{"compound": "hexagonal FeCoP (iron cobalt phosphide)", "space_group": "#189", "method": "LDA", "remark": "doubtful: the average over energy may be far from the value at the Fermi level itself, and can even change the other way", "electronic DOS in a window of about ±0.4 eV centered on the Fermi energy [states/eV per atom]": 0.733, "spin polarisation of the electronic states near the Fermi level [%]": -51.76}
{"compound": "tetragonal ordered Hf0.25Ti0.75", "space_group": "#123", "method": "PBE", "electronic DOS in a window of about ±0.4 eV centered on the Fermi energy [states/eV per atom]": 1.701}
{"compound": "Ni3Te2", "space_group": "P21/m", "system": "(010) surface, 5.7 Å film", "method": "PBE", "electronic DOS in a window of about ±0.2 eV centered on the Fermi energy [states/eV per atom]": 0.929}
{"compound": "monoclinic Ti2NbTa2C5 (titanium niobium tantalum carbide)", "space_group": "#8", "method": "PBE", "a-axis length [Å]": 10.38, "unit-cell edge length b [Å]": 3.131, "lattice parameter c [Å]": 7.666}
{"compound": "clausthalite (PbSe)", "system": "(110) slab, 8.8 Å film", "method": "r²SCAN", "conduction band minimum below the vacuum level [eV]": 3.39, "observed": "PbSe (Fm-3m): electron affinity = 4.2 eV"}
{"compound": "rhombohedral SbI3", "space_group": "R-3", "method": "PBE+D3(BJ)", "hole effective mass (harmonic mean over directions) [m₀]": 1.365}
{"compound": "In3Al3PAs5", "space_group": "P3m1", "system": "neutral In vacancy (site 1 of 3), 36-atom cell, from the pure elements", "method": "PBEsol", "remark": "doubtful: it includes the strain energy of another functional's geometry", "energy of formation [eV]": 4.19}
{"compound": "S-phase Al2CuMg", "system": "(001) slab, 7.1 Å film", "method": "PBE", "WF [eV]": 4.13}
{"compound": "Zr2TiN3", "space_group": "P-3m1", "system": "(10-10) surface, 10.9 Å film", "method": "PBE", "electronic DOS in a window of about ±0.2 eV centered on the Fermi energy [states/eV per atom]": 0.415}
{"compound": "orthorhombic ordered W0.5Mo0.5O3", "space_group": "#38", "method": "optB88-vdW", "volume [Å³ per atom]": 12.8}
{"compound": "monoclinic Ga2In2N3As", "space_group": "#6", "system": "neutral missing N atom (v_N) (site 3 of 3), 32-atom cell, from the pure elements", "method": "RPBE", "remark": "doubtful: it includes the strain energy of another functional's geometry", "energy of formation [eV]": 1.55}
{"compound": "W3Ge2Si4", "space_group": "C2/m", "system": "Ga substituting for Si (next to 1 Ge, 4 Si and 5 W), 25% Ga", "method": "rev-vdW-DF2", "electronic DOS in a window of about ±0.4 eV centered on the Fermi energy [states/eV per atom]": 0.265}